Simulation summary

[r2SCAN+rVV10] HexSH adsorbed on amorphous Si3N4 with 4.3 NH2 and 4.3 NH per nm², coverage 0.86 per nm², intact (remark: not checked against measurements; one small patch, and a learned potential made the glass; the surface is metastable, as it has a lower form): E_ads (negative for stable adsorption) = -0.86 eV
[RPA@PBEsol//r2SCAN+rVV10] acetic acid adsorbed on α-cristobalite SiO2(101) with 4.9 Si-CH3 per nm², coverage 0.61 per nm², intact (remark: not checked against measurements): E_ads (negative for stable adsorption) = -0.38 eV
[r2SCAN+rVV10] atomic F adsorbed on a free sheet of graphene, coverage 0.77 per nm² (remark: not checked against measurements): E_ads (negative for stable adsorption) = -1.52 eV, adsorption energy E_ads, with ½ E(F2) as the adsorbate reference = -0.65 eV
[RPBE] H2O on the bare rhodium (111) surface, coverage 1.01 per nm², intact (remark: the same calculation in r2SCAN+rVV10 missed its lab check): E_ads (negative for stable adsorption) = -0.12 eV
[rev-vdW-DF2//r2SCAN+rVV10] SiF2 on the bare (101) surface of anatase TiO2, coverage 0.86 per nm², intact (remark: not checked against measurements; the gap nearly closes, so it's sensitive to the cell and method): E_ads (negative for stable adsorption) = -3.01 eV
[ωB97M-V//r2SCAN+rVV10] SiHMe3 adsorbed on hydroxylated hexagonal La2O3(0001), with 10.0 OH per nm², coverage 0.83 per nm², intact (remark: not checked against measurements; one of several forms of this termination; the surface is metastable, as it has a lower form): E_ads (negative for stable adsorption) = -0.58 eV
[RPA+rSE@PBEsol//r2SCAN+rVV10] acetic acid adsorbed on fluorinated monoclinic HfO2(-111), with 18.3 F per nm², coverage 0.76 per nm², intact (remark: not checked against measurements; the surface is metastable, as it has a lower form; a bond of the surface opens): E_ads (negative for stable adsorption) = -1.42 eV
[r2SCAN+rVV10//rev-vdW-DF2] Mo(110) with adsorbed HI (remark: the same calculation in rev-vdW-DF2 missed its lab check; some starts fell apart, so it may be short-lived): adsorption energy (negative values indicate binding) = -1.01 eV
[r2SCAN+rVV10] SiCl4 adsorbed on bare GaSb(110), coverage 0.63 per nm², intact (remark: this method missed its lab check): E_ads (negative for stable adsorption) = -0.43 eV
[RPBE-D3//r2SCAN+rVV10] AlMe3 adsorbed on fluorinated α-Al2O3(0001), with 15.3 bridging F per nm², coverage 0.73 per nm², intact (remark: not checked against measurements; counts from the monomer, though the vapour can be largely dimers): E_ads (negative for stable adsorption) = -0.38 eV
[r2SCAN+rVV10] HfCl4 on TiN(111) covered by a full layer of F at the positions the next N atoms would take, coverage 1.08 per nm², intact (remark: not checked against measurements; an idealized termination; at best metastable, as a reacted form is lower in r2SCAN+rVV10): E_ads (negative for stable adsorption) = -0.44 eV
[r2SCAN+rVV10] MoCl5 adsorbed on the clean RuO2(110) surface, coverage 0.85 per nm², intact (remark: this method missed its lab check; the slab's magnetism is unchecked; the slab's magnetism is probably much exaggerated; at best metastable, as a reacted form is lower in r2SCAN+rVV10): E_ads (negative for stable adsorption) = -2.34 eV
[r2SCAN+rVV10] HF adsorbed on a clean amorphous InGaZnO4 surface, coverage 0.86 per nm², intact (remark: not checked against measurements; one small patch, and a learned potential made the glass; at best metastable, as a reacted form is lower in r2SCAN+rVV10): E_ads (negative for stable adsorption) = -0.91 eV
[RPBE] SiH3 on the bare iridium (111) surface, coverage 0.98 per nm², intact (remark: the same calculation in r2SCAN+rVV10 missed its lab check; at best metastable, as a reacted form is lower in r2SCAN+rVV10): E_ads (negative for stable adsorption) = -2.20 eV
[rev-vdW-DF2//r2SCAN+rVV10] NMe3 adsorbed on Si(100)-(2×1), with one Cl on each dimer atom, coverage 0.85 per nm², intact (remark: not checked against measurements): E_ads (negative for stable adsorption) = -0.27 eV
[RPBE//rev-vdW-DF2] CO adsorbed on Al-terminated γ-TiAl(110) (remark: the same calculation in rev-vdW-DF2 missed its lab check): adsorption energy (negative values indicate binding) = -0.90 eV, formation energy (gas-phase references: CH4, H2O, H2) = 1.82 eV
[RPA@PBEsol//r2SCAN+rVV10] H(ads) on bare Pt(111), atomic adsorption, coverage 0.94 per nm²: E_ads (negative for stable adsorption) = -2.77 eV
[rev-vdW-DF2] H2 adsorbed on Ru(0001) precovered with 1.3 cymene per nm², 1.59 nm² cell, cymene: p-cymene (remark: this method missed its lab check on clean surfaces; an adsorbed state may be short-lived): adsorption energy (negative values indicate binding) = -0.42 eV
[r2SCAN+rVV10] SiMe4 adsorbed on bare CoSi2(111), ending in a Si-Co-Si trilayer, coverage 0.91 per nm², intact (remark: not checked against measurements): E_ads (negative for stable adsorption) = -0.38 eV
[RPA@PBEsol//r2SCAN+rVV10] HfCl4 adsorbed on hydroxylated monoclinic ZrO2(-111), with 4.5 bridging OH per nm², coverage 0.75 per nm², intact (remark: not checked against measurements; a bond of the surface opens): E_ads (negative for stable adsorption) = -3.26 eV
[rev-vdW-DF2] Co(0001) with adsorbed OCHCHCO (remark: this method missed its lab check): adsorption energy (negative values indicate binding) = -2.09 eV, formation energy (gas-phase references: H2O, CH4, H2) = 3.90 eV
[r2SCAN+rVV10//rev-vdW-DF2] NbCp(CO)4 adsorbed on Si-terminated NbSi2(10-12) precovered with 15.6 Nb per nm², 2.05 nm² cell (remark: the same calculation in rev-vdW-DF2 missed its lab check on clean surfaces; the surface itself rearranges; it may split as it lands): adsorption energy (negative values indicate binding) = -9.98 eV
[rev-vdW-DF2] W(110) with adsorbed Al(CH3)F2 (remark: this method missed its lab check; some starts fell apart, so it may be short-lived): adsorption energy (negative values indicate binding) = -1.86 eV, formation energy w.r.t. Al(s) + CH4(g) + HF(g) + H2(g) = -3.91 eV
[RPBE-D3//r2SCAN+rVV10] BF3 adsorbed on NH2/NH3-terminated AlN(0001), 3 NH2 and 1 NH3 per 4 top Al atoms, coverage 1.00 per nm², intact (remark: not checked against measurements; the slab has an unscreened polarization field): E_ads (negative for stable adsorption) = -0.95 eV
[rev-vdW-DF2//r2SCAN+rVV10] TaCl5 on a free-standing MoS2 monolayer, coverage 0.72 per nm², intact (remark: not checked against measurements): E_ads (negative for stable adsorption) = -0.43 eV
[vdW-DF2] Ti(OtBu)4 adsorbed on bare Cu(111), coverage 0.67 per nm², intact (remark: the same calculation in r2SCAN+rVV10 missed its lab check): E_ads (negative for stable adsorption) = -0.80 eV
[vdW-DF2] Si(OEt)4 adsorbed on bare cubic TaN(100), distorted, coverage 0.65 per nm², intact (remark: the same calculation in r2SCAN+rVV10 missed its lab check; the thin slab distorts; the surface is metastable, as it has a lower form): E_ads (negative for stable adsorption) = -2.44 eV
[ωB97M-V//r2SCAN+rVV10] RuCp2 adsorbed on Si0.5Ge0.5(100)-(2×1), with one H on each dimer atom, coverage 0.82 per nm², intact (remark: not checked against measurements; one random arrangement of the alloy): E_ads (negative for stable adsorption) = -0.66 eV
[r2SCAN+rVV10] CO2/Ge(100)-(2×1)-Cl (one Cl bonded to each dimer atom), coverage 0.78 per nm², intact (remark: not checked against measurements): E_ads (negative for stable adsorption) = -0.33 eV
[RPBE//rev-vdW-DF2] Ni(111) with adsorbed HCOOH (remark: the same calculation in rev-vdW-DF2 missed its lab check): adsorption energy (negative values indicate binding) = -0.05 eV, formation energy (gas-phase references: H2O, CH4, H2) = 2.08 eV